{"compound": "bare (110) face of tungsten", "system": "reaction [S]* + Hf(NMe2)4 → NMe2* + [S]Hf(NMe2)3 (Hf(NMe2)4 = tetrakis(dimethylamido)hafnium) at a full inhibitor layer of butanethiol (bound by BuSH → C4H9* + S* + ½ H2; 2.7 per nm²), less one molecule per cell,, 10 Pa gas pressure, 1.48 nm² cell", "method": "transition-state theory on r2SCAN+rVV10", "remark": "not checked against measurements; no saddle was found; the products lie above the transition state; with estimated vibrations", "log10 of the site-normalized net reaction rate in s⁻¹ at 150 °C, with competing channels neglected": -38.3, "log10 of the site-normalized net reaction rate in s⁻¹ at 250 °C, with competing channels neglected": -30.5, "log10 of the site-normalized net reaction rate in s⁻¹ at 350 °C, with competing channels neglected": -25.2}
{"compound": "wurtzite-structure AlN containing 16.7 at.% magnesium and 16.7 at.% zirconium relative to total cations", "system": "fully relaxed, single Al32Mg8Zr8N48 SQS", "method": "DFT-r2SCAN", "stiffened longitudinal acoustic velocity along c [km s⁻¹]": 8.71}
{"compound": "wurtzite BeO", "space_group": "P6_3mc, no. 186", "system": "B_Be center, net charge +1 per defect, number density 1 x 10^20/cm^3, scattering by free charge carriers excluded", "method": "PBEsol (partly with r2SCAN force constants) + T-matrix and Boltzmann transport", "remark": "the same calculation in r2SCAN missed its lab check on dopants that give free carriers; the defect's scattering is probably a little low", "κ_lat perpendicular to c at 300 K [W/m-K]": 274, "lattice contribution to the thermal conductivity in the c direction at 300 K [W/m-K]": 272}
{"compound": "SiCl4 adsorbed on bare 4H-SiC(11-20)", "system": "coverage 0.93 per nm², intact", "method": "HSE06-D3//r2SCAN+rVV10", "remark": "the same calculation in r2SCAN+rVV10 missed its lab check; at best metastable, as a reacted form is lower in r2SCAN+rVV10", "adsorption energy E_ads (negative = exothermic) [eV]": -0.90}
{"compound": "gaseous Si(tBu)F3", "system": "name: (tert-butyl)trifluorosilane", "method": "ωB97M-V without VV10//ωB97X-D3(BJ)", "permanent electric dipole moment [D]": 2.57}
{"compound": "Y-doped monoclinic ZrO2 (P21/c) with Y on 12.5% of cation sites and charge-compensating vacancies on 3.12% of O sites", "system": "fully relaxed, single Zr28Y4O62 SQS", "method": "r2SCAN+rVV10", "effective coordination number around Y": 6.6, "average length of bonds to Y [angstrom]": 2.277, "effective coordination number around Zr": 6.5, "average length of bonds to Zr [angstrom]": 2.136, "effective coordination number around O": 3.4, "average length of bonds to O [angstrom]": 2.148}
{"compound": "amorphous InGaZnO4 (a-InGaZnO4)", "system": "Ga atom (bonded to 4 O; 3.16 Å from the defect) at interstitial H (charge -1; as a hydroxyl; nearest metals Ga at 2.5 Å, Ga at 2.7 Å, In at 2.8 Å, Ga at 3.2 Å and Zn at 3.2 Å)", "method": "LAK on r2SCAN geometries", "remark": "such values missed their lab check; a learned potential made the glass; it may ionize in a larger cell; metals trap two of the electrons, and in HSE06 such forms are almost never as stable as charge +1; includes a lasting rearrangement of the glass", "⁷¹Ga NMR quadrupolar coupling parameter C_Q [MHz]": 21.0}
{"compound": "wurtzite Al0.75Sc0.25N(0001) sandwiched between short-circuited Ti-terminated TiB2(0001) electrodes", "system": "8 cation layers thick, ordered alloy with zigzag minority-cation chains, AlB2-type TiB2 strained to match the film, abrupt interfaces, single domain", "method": "RPBE on r2SCAN+rVV10 geometries", "remark": "the same calculation in HSE06 missed its lab check; the electrode is strained by up to 6.8%", "n-type Schottky barrier with polarisation pointing away from the interface [eV]": 1.08, "electron injection barrier at the electrode to which the polarization points [eV]": 1.49, "Schottky barrier for holes Φ_Bp (P away from the contact) [eV]": 2.72, "p-type Schottky barrier with polarisation pointing towards the interface [eV]": 2.32}
{"compound": "gas-phase reaction Zr(NMe2)4(C2H4) → Zr(NMe2)4 + C2H4", "method": "PBE0-D3(BJ)", "remark": "not checked against measurements; a ligand is only loosely held", "enthalpy of bond dissociation at 298 K [kJ/mol]": 13.5, "entropy change of the reaction at 298 K and 1 bar [J/(mol K)]": 124}
{"compound": "vacuum-separated ZrO2 (010) slab containing 8 cation planes and constructed from the nonpolar orthorhombic structure (space group Pbcn)", "system": "hkl relative to a 5.0 Å × 5.6 Å × 5.2 Å cell, unpassivated", "method": "r2SCAN+rVV10", "remark": "not checked against measurements; the Pbcn crystal isn't quite a minimum; the film left that phase as it relaxed, and what it became depends on the search", "⟨M–O⟩ bond length of 2-coordinated surface O atoms [angstrom]": 2.03, "average Bader charge on surface O atoms bonded to 2 cations [e]": -1.27, "⟨M–O⟩ bond length of 3-coordinated surface O atoms [angstrom]": 2.11, "average Bader charge on surface O atoms bonded to 3 cations [e]": -1.32, "⟨M–O⟩ bond length of 4-coordinated surface O atoms [angstrom]": 2.25, "average Bader charge on surface O atoms bonded to 4 cations [e]": -1.35}
{"compound": "amorphous mixed oxide of indium, gallium and zinc in the atomic proportions 4:2:3", "system": "O atom (bonded to 1 Ga and 2 Zn; 3.81 Å from the defect) at an O vacancy (charge +2; the missing O was bonded to 1 Ga and 2 Zn; nearest metals Zn at 2.0 Å, Ga at 2.1 Å, Zn at 2.3 Å, In at 3.5 Å and Ga at 3.6 Å)", "method": "DFT-r2SCAN", "remark": "not checked against measurements; a learned potential made the glass; without the cell's charged background, about 0.2 eV higher per unit of positive charge; with the core hole its sign may differ", "O 1s BE shift (initial state only) vs. mean O BE of the defect-free film [eV]": -0.46, "initial-state oxygen 1s core-electron binding energy minus that of the same atom without the defect [eV]": -0.05}
{"compound": "HfO2", "space_group": "P21/c", "system": "baddeleyite structure, axes a < b < c, β = 100°, in tension along [100], other stresses relaxed", "method": "DFT-r2SCAN", "separation of the hafnium–oxygen neighbours most extended by the load at 0% applied tensile strain [angstrom]": 2.163, "separation of the hafnium–oxygen neighbours most extended by the load at 1% applied tensile strain [angstrom]": 2.166, "separation of the hafnium–oxygen neighbours most extended by the load at 2.5% applied tensile strain [angstrom]": 2.174, "separation of the hafnium–oxygen neighbours most extended by the load at 5% applied tensile strain [angstrom]": 2.192, "separation of the hafnium–oxygen neighbours most extended by the load at 7.5% applied tensile strain [angstrom]": 2.216, "separation of the hafnium–oxygen neighbours most extended by the load at 8.8% applied tensile strain [angstrom]": 2.231}
{"compound": "SiO2(101) surface (α-cristobalite) bearing 4.9 OH/nm² as single silanols", "system": "reaction O-SiMe3* + Si2Cl6 → O-Si(SiCl3)Cl2* + SiMe3Cl (inhibitor's displacement; following O-H* + SiMe3(NMe2) → O-SiMe3* + HNMe2; the grafted Si is bonded to one O of the surface; SiCl3 = trichlorosilyl), 1.63 nm² surface cell", "method": "r2SCAN+rVV10", "remark": "not checked against measurements", "E_ads before reaction (negative = bound) [eV]": -0.64, "reaction energy from separated reactants to separated products [eV]": -0.33, "energy of reaction from isolated reactants to adsorbed products, before any product desorbs [eV]": -0.82, "E_des (product) [eV]": 0.49}
{"compound": "gas-phase dissociation MoOCl(NEtMe)⁻ → MoOCl + NEtMe⁻", "method": "ωB97M-V//ωB97X-D3(BJ)", "remark": "not checked against measurements", "D(0 K) [eV]": 4.17}
{"compound": "reaction Mo((CH3)3CN)2(N(CH3)2)2(g) + 7/2 CH3OH(g) → Mo(s) + 4 HN(CH3)2(g) + 7/2 CO(g) + 4 CH4(g)", "method": "r2SCAN+rVV10//rev-vdW-DF2", "remark": "this method missed its lab check, putting depositions too far uphill", "ΔE_el for the reaction [eV]": 2.72, "thermodynamic driving force as ΔG of reaction at 200 °C, each gas at 1 bar [eV]": -2.63, "thermodynamic driving force as ΔG of reaction at 300 °C, each gas at 1 bar [eV]": -3.63, "thermodynamic driving force as ΔG of reaction at 400 °C, each gas at 1 bar [eV]": -4.62}
{"compound": "aqueous-phase scission of the germanium–oxygen bond in GeF3-OGe(OH)3 (a molecular model for GeO2) by H2O2 (whose oxygen–oxygen bond stays intact)", "system": "1 M etchant, 3 more waters treated explicitly, associative channel", "method": "ωB97M-V/SMD//B3LYP-D4", "remark": "this method missed its lab check", "Gibbs free energy barrier at 25 °C (largest rise from the reactants or any preceding minimum) [kJ/mol]": 43.4, "log10(k_Eyring/s⁻¹) per bond at 25 °C with 1 mol/L etchant": 5.2}
{"compound": "sphalerite-type AlN with Ca and Zr occupying 12.5% and 12.5% of the cation sublattice, respectively", "system": "fully relaxed, single Al36Ca6Zr6N48 SQS", "method": "HSE06 on r2SCAN+rVV10 geometries", "remark": "not checked against measurements", "valence band offset relative to the wurtzite phase (anion-aligned) [eV]": -0.31, "conduction-band offset relative to the wurtzite phase, aligned at the anions [eV]": -0.09}
{"compound": "elementary step SiI3OH* + * → SiI2OH* + I* on tetragonal MoSi2(112) with Si termination", "method": "harmonic transition-state theory on RPBE//rev-vdW-DF2", "log₁₀(k_−1/s⁻¹), reverse step, per site with θ = 1 for each reacting adsorbate, T = 300 °C": -0.8, "log10 of the reaction probability per incident gas molecule at 300 °C": -9.0}
{"compound": "the reaction Ti(N(CH3)2)(NH3)* → Ti(NH3)* + N(CH3)2* on N/Ti-terminated TiN(100)", "method": "harmonic transition-state theory on optB88-vdW//rev-vdW-DF2", "remark": "the same calculation in rev-vdW-DF2 missed its lab check on barriers; only an estimate, as no saddle converged", "log10 of the forward rate coefficient in s⁻¹ at 200 °C": 0.0, "log10 of the forward rate coefficient in s⁻¹ at 300 °C": 2.5, "log10 of the forward rate coefficient in s⁻¹ at 400 °C": 4.2, "log₁₀(k_−1/s⁻¹), reverse step, per site with θ = 1 for each reacting adsorbate, T = 300 °C": 13.1}
{"compound": "Si (211) surface", "space_group": "Fd-3m, no. 227", "system": "18.9 Å slab, a cut that shares one atomic plane's atoms between the two sides, reconstructed in a cell of 3.85 × 18.84 Å, for the Si atom 0.47 Å below the outermost atom", "method": "DFT-r2SCAN", "remark": "may depend on the slab's thickness; the slab may have begun to change phase, so it may depend on the thickness", "q_Bader [e]": 0.07, "d_min(Si-Si) [angstrom]": 2.352, "site-resolved magnetic moment [μB]": 0.24}
{"compound": "fluorinated α-Al2O3(0001), θ(F) = 15.3 nm⁻²", "system": "ligand transfer F* + AlCl(CH3)2 → Cl* + AlF(CH3)2, which hands Cl to a top Al atom (originally bonded to 3 O and 3 F; already with 1 Cl in place of as many F), 1.37 nm² surface cell", "method": "HSE06-D3(BJ)//r2SCAN+rVV10", "remark": "r2SCAN+rVV10 missed its lab check on barriers; a lower path may exist; a surface atom is also pulled from its site", "forward activation barrier starting from the adsorbed reactant [eV]": 1.46, "transition state energy with respect to the separated reactants [eV]": 0.95, "energy barrier of the back reaction from an intermediate [eV]": 0.58}
{"compound": "amorphous InGaO_x (In/Ga = 1/1)", "system": "Ga atom (neighbours O at 1.83, 1.85, 1.85 and 1.88 Å; nearest metal Ga at 3.08 Å; 5.22 Å from the defect) at an O vacancy (charge +1; the missing O was bonded to 3 In; nearest metals In at 2.0 Å, In at 2.1 Å, In at 2.5 Å, Ga at 3.4 Å and In at 3.4 Å)", "method": "HSE06 on r2SCAN geometries", "remark": "a learned potential made the glass; this form is never the stable one in HSE06", "s-channel spin population in the atom's projector augmented-wave sphere [electrons]": 0.001, "p-orbital spin population in the atom's PAW sphere [electrons]": 0.002, "n_d↑ − n_d↓ in the atom's PAW sphere [electrons]": 0.001}
{"compound": "amorphous mixed oxide of indium, gallium and zinc in the atomic proportions 10:1:1", "system": "O atom (bonded to 4 In; 3.21 Å from the defect) at an O vacancy holding two H (charge +2; as one H on metal and a hydroxyl; the missing O was bonded to 4 In; nearest metals In at 2.1 Å, In at 2.2 Å, In at 2.3 Å, In at 2.3 Å and In at 3.4 Å)", "method": "LAK on r2SCAN geometries", "remark": "such values missed their lab check; a learned potential made the glass", "¹⁷O NMR quadrupolar coupling parameter C_Q [MHz]": 1.70}
{"compound": "the Σ77 (645)[11-2] symmetric tilt grain boundary in fcc Rh", "method": "RPBE", "remark": "the same calculation in r2SCAN missed its lab check", "interfacial energy of the grain boundary [J m-2]": 1.142}
{"compound": "diamond(111), with one H on each top C atom", "system": "reaction C-H* + MoO2Cl2 → C-MoO2Cl* + HCl (ligand exchange on a hydrogen-ended surface), 0.88 nm² surface cell", "method": "HSE06-D3(BJ)//r2SCAN+rVV10", "remark": "not checked against measurements", "reaction energy from separated reactants to separated products [eV]": 1.40, "energy of reaction from isolated reactants to adsorbed products, before any product desorbs [eV]": 1.07, "E_des (product) [eV]": 0.33}
{"compound": "reaction Ru(Me-amd)2(CO)2(g) + 7/2 CH3OH(g) → Ru(s) + 11/2 CO(g) + 2 N2(g) + 8 CH4(g)", "system": "Me-amd: N,N'-dimethylacetamidinate", "method": "rev-vdW-DF2", "remark": "this method missed its lab check, putting depositions too far uphill", "ΔE_el for the reaction [eV]": 1.25, "thermodynamic driving force as ΔG of reaction at 200 °C, each gas at 1 bar [eV]": -6.96, "thermodynamic driving force as ΔG of reaction at 300 °C, each gas at 1 bar [eV]": -8.45, "thermodynamic driving force as ΔG of reaction at 400 °C, each gas at 1 bar [eV]": -9.92}
{"compound": "hydrogen interstitial (H_i) in amorphous In-Zn oxide with In:Zn = 1:5", "system": "mean across sites", "method": "DFT-r2SCAN", "remark": "a learned potential made the glass; not checked against measurements; leaves out levels buried in the valence band, so may be too shallow; some of its traps are shallow in r2SCAN, and may ionise in a larger cell", "filled Kohn-Sham defect level relative to the conduction band minimum (charge -1, as a hydroxyl beside two trapped electrons) [eV]": 0.01}
{"compound": "ZrTe3", "space_group": "P21/m", "system": "r2SCAN structure, axes b < a < c", "method": "PBEsol + Boltzmann transport with a constant mean free path", "remark": "not checked against measurements; without dispersion, so weakly bound layers or chains may lie too far apart", "orbital magnetoresistance with the field perpendicular to the current (three-axis average, field × mean free path = 100 T nm) [%]": 2.1, "orbital magnetoresistance with the field perpendicular to the current (three-axis average, field × mean free path = 1000 T nm) [%]": 46, "longitudinal orbital magnetoresistance Δρ/ρ at Bℓ = 100 T nm, averaged over three axes [%]": 0.98, "longitudinal orbital magnetoresistance Δρ/ρ at Bℓ = 1000 T nm, averaged over three axes [%]": 12}
{"compound": "gas-phase reaction Ru(CO)4(N2) → Ru(CO)3(N2) + CO", "method": "a collision-limit estimate on PBE0-D3(BJ)", "remark": "not checked against measurements", "log10(k∞,max/s⁻¹) at 200 °C": 4.9, "log10(k∞,max/s⁻¹) at 300 °C": 7.2, "log10(k∞,max/s⁻¹) at 400 °C": 8.9}
{"compound": "RuAl", "space_group": "Pm-3m, no. 221", "system": "Co_Ru center", "method": "DFT-PBEsol", "remark": "it's magnetic in only some functionals", "Co defect site moment along the supercell's total magnetic moment [μB]": 0.00}
{"compound": "fcc Ir", "system": "Sn_Ir center", "method": "DFT-r2SCAN", "remark": "the same calculation in PBEsol missed its lab check", "isotropic elastic dipole (positive for lattice expansion) [eV]": 11.4}
{"compound": "amorphous Ga2O3 (a-Ga2O3)", "system": "O atom (neighbours Ga at 1.94 Å (which has 5 O), Ga at 2.01 Å (5 O), Ga at 2.04 Å (6 O), Ga at 2.04 Å (5 O)), non-defective cell, melt-quench realization 4", "method": "r2SCAN ΔSCF", "remark": "not checked against measurements; a learned potential made the glass", "O 1s core-level shift (CLS) from the mean O binding energy in the pristine film [eV]": -0.19}